According to r²SCAN+rVV10, the reaction Mo(CO)6 → Mo(CO)5* + CO* at a full inhibitor layer of iodoethane (bound by EtI → C2H4* + I* + ½ H2; 2.7 per nm²) on W(110) (clean surface) (1.48 nm² cell) (remark: not checked against measurements; the inhibitors move aside, over an unknown barrier) has an energy of the adsorbed products relative to the separated reactants of -1.21 eV.
At the DFT-r2SCAN level, an O atom (bonded to 1 In and 3 Zn; 3.18 Å from the defect) at interstitial H (charge +1; as a hydroxyl; nearest metals Ga at 2.5 Å, Zn at 2.5 Å, Zn at 2.7 Å, Ga at 2.8 Å and Ga at 3.0 Å) in amorphous InGaZnO₄ (remark: not checked against measurements; a learned potential made the glass; includes a lasting rearrangement of the glass; without the cell's charged background, about 0.2 eV higher per unit of positive charge; with the core hole its sign may differ) shows an initial-state O 1s core-level shift (CLS) from the mean O binding energy in the defect-free film of 0.09 eV and an initial-state contribution to the O 1s binding energy shift, referenced to the same atom with no defect present of 0.01 eV.